Within r2SCAN+rVV10 shifted to the HSE06 gap, C$_{28}$H$_{18}$N$_4$O$_2$ (P$\bar{1}$) is found to have an α$_{dir}$(589 nm) of 6.6 per μm.

AlAuZr (P$\bar{6}$m2) was studied in DFT (r2SCAN), where its Au quadrupolar coupling constant C$_Q$ (absolute value) equals 426 MHz and its highest Au NQR frequency equals 213 MHz.

SnAg$_2$BaS$_4$ (I222) was studied in DFT (r2SCAN), where its root-mean-square displacement of tin atoms along a at 298 K equals 0.099 Å, its rms displacement of Sn along the b axis at 298 K equals 0.109 Å, its square root of the c-axis mean-square displacement (MSD) of Sn at 298 K equals 0.108 Å, its root-mean-square displacement of sulfur atoms along a at 298 K equals 0.112 Å, its rms displacement of S along the b axis at 298 K equals 0.117 Å and its square root of the c-axis mean-square displacement (MSD) of S at 298 K equals 0.127 Å.

Fe6RhIr (P4/mmm) was studied in DFT (r2SCAN), where its EFG V$_{zz}$ (Ir) equals -0.55 ×10²¹ V/m², its iridium electric field gradient (EFG) asymmetry parameter equals 0.00, its Ir quadrupolar coupling constant C$_Q$ (absolute value) equals 10.9 MHz and its highest Ir NQR frequency equals 5.45 MHz.

Within r2SCAN+SOC, CoZr$_4$P (P4/mcc) is found to have a Zr orbital moment for magnetization along the c axis of -0.004 Bohr magnetons and a Co orbital moment for magnetization along the c axis of 0.031 Bohr magnetons.

Within DFT (r2SCAN), recoil-free γ-ray resonance absorption by gold-197 in InAu$_6$La$_2$ (P$\bar{3}$m1) is found to have an electric quadrupole splitting at the gold nucleus of -0.84 mm/s, an EFG V$_{zz}$ (Au) of -7.88 ×10²¹ V/m² and a gold electric field gradient (EFG) asymmetry parameter of 0.10.

Within r2SCAN with HSE06 band edges, Ba on Zn's site in Ba3ZnNb2O9 (P-3m1) (in the growth that favours it most) is found to have a defect formation energy at mid-gap of 2.89 eV.

ZnFe$_9$Si$_2$ (I4/mmm) was studied in r2SCAN+SOC, where its magneto-crystalline anisotropy energy density K$_{MCA}$ equals 1.14 MJ/m³, its magnetic anisotropy energy (MAE) equals 0.11 meV per magnetic atom, its anisotropy field B$_a$ equals 1.6 T, its magnetic hardness parameter equals 0.66 and its upper bound on (BH)_max equals 655 kJ/m³.

Within DFT (r2SCAN), Zr2CoNi (P21/m) (remark: The state that began with all its spins parallel has lost its moments, and lies 6.1 meV per spin above this order in r2SCAN, which is far less than parallel spins do in the model. So its spins don't follow the model, and none of these values can be relied on) is found to have a Néel temperature of 196 K, a T$_{MFA}$ of 257 K, a Curie–Weiss θ of -70 K, a magnon bandwidth of 236 meV and a speed of the fastest magnons of 68 km s⁻¹.

Within DFT (r2SCAN), ordered FeGa$_{0.5}$Al$_{0.5}$ (P4/mmm) is found to have a mean atomic volume of 12.8 A^3/atom.

A nickel-on-scandium substitution (NiSc) in ScY$_3$O$_6$ (Cmc2$_1$) (growth conditions giving the lowest defect formation energy) was studied in r2SCAN with HSE06 band edges, where its energy of formation for net charge +3 with the electron chemical potential at the VBM equals -0.92 eV, its energy of formation for net charge +2 with the electron chemical potential at the VBM equals -0.86 eV and its energy of formation for net charge +1 with the electron chemical potential at the VBM equals -0.39 eV.

Nb on Th's site in Ca2ThSi8O20 (I422) (in the growth that favours it most) was studied in r2SCAN with HSE06 band edges, where its defect formation energy at mid-gap equals 2.27 eV.

Sr2ZrIrO6 (strontium zirconium iridium oxide) (Fm-3m) was studied in DFT (r2SCAN), where its Curie point temperature equals 215 K, its T$_{MFA}$ equals 320 K, its Curie–Weiss θ equals 320 K and its magnon bandwidth equals 240 meV.

Within r2SCAN+rVV10, OsNF3 (Cmcm) is found to have an EFG V$_{zz}$ (Os) of 24.5 ×10²¹ V/m², an osmium electric field gradient (EFG) asymmetry parameter of 0.04, an Os quadrupolar coupling constant C$_Q$ (absolute value) of 510 MHz and a highest Os NQR frequency of 255 MHz.

Cd$_2$GeAs$_4$(001) on top of SrO$_2$(001) was studied in r2SCAN+rVV10 with HSE06 band edges, where its valence band offset ΔE$_v$ (positive if lower in SrO$_2$) equals 2.00 eV and its conduction band offset ΔE$_c$ (positive if lower in SrO$_2$) equals -1.97 eV.

Holes in Tl6TeO12 (R-3) was studied in HSE06+SOC (remark: The holes are so heavy that they may hop rather than move in bands, which the calculation assumes), where its 600 K Seebeck coefficient when doped to 1e+18 carriers per cubic centimeter equals 688 μV K⁻¹, its 600 K Seebeck coefficient when doped to 1e+19 carriers per cubic centimeter equals 606 μV K⁻¹, its 600 K Seebeck coefficient when doped to 1e+20 carriers per cubic centimeter equals 409 μV K⁻¹ and its 600 K Seebeck coefficient when doped to 1e+21 carriers per cubic centimeter equals 212 μV K⁻¹.

Recoil-free γ-ray resonance absorption by iridium-193 in GaCrIr$_2$ (P4/mmm) was studied in DFT (r2SCAN), where its electric quadrupole splitting at the iridium nucleus equals 2.62 mm/s, its EFG V$_{zz}$ (Ir) equals 17.0 ×10²¹ V/m² and its iridium electric field gradient (EFG) asymmetry parameter equals 0.00.

Within r2SCAN+SOC, Co$_6$Mn$_6$Hf (Immm) is found to have a magneto-crystalline anisotropy energy density K$_{MCA}$ of 0.29 MJ/m³, a magnetic anisotropy energy (MAE) of 0.026 meV per magnetic atom, an anisotropy field B$_a$ of 0.35 T, a magnetic hardness parameter of 0.29 and an upper bound on (BH)_max of 481 kJ/m³.

Rh$_2$Ba$_3$O$_9$ (R$\bar{3}$c) was studied in r2SCAN+SOC, where its Rh orbital moment for magnetization along the c axis equals 0.001 Bohr magnetons and its m$_{orb}$(Rh) for M ∥ a equals 0.009 Bohr magnetons.

Within hybrid DFT (HSE06), Cs$_6$I$_2$Br$_3$ (C2/m) is found to have a calculated band gap E$_g$ of 0.49 eV.

CoMgP (P4/nmm) was studied in r2SCAN+SOC, where its Co orbital moment for magnetization along the c axis equals 0.024 Bohr magnetons, its P orbital moment for magnetization along the c axis equals 0.003 Bohr magnetons, its m$_{orb}$(Co) for M ∥ a equals 0.014 Bohr magnetons and its m$_{orb}$(P) for M ∥ a equals 0.003 Bohr magnetons.

Within r2SCAN+rVV10, CdGeAs$_2$(101) on top of AgAlSe$_2$(101), fit 2 (remark: this method missed its lab check) is found to have a valence band offset ΔE$_v$ (positive if lower in AgAlSe$_2$) of 0.50 eV.

Within r2SCAN+SOC, ThFe5 (P6/mmm) is found to have a magneto-crystalline anisotropy energy density K$_{MCA}$ of 21.1 MJ/m³, a magnetic anisotropy energy (MAE) of 2.4 meV per magnetic atom and an anisotropy field B$_a$ of 36 T.

Within DFT (r2SCAN), IrHo$_3$ (Pnma) is found to have an EFG V$_{zz}$ (Ir) of 19.8 ×10²¹ V/m², an iridium electric field gradient (EFG) asymmetry parameter of 0.19, an Ir quadrupolar coupling constant C$_Q$ (absolute value) of 390 MHz and a highest Ir NQR frequency of 196 MHz.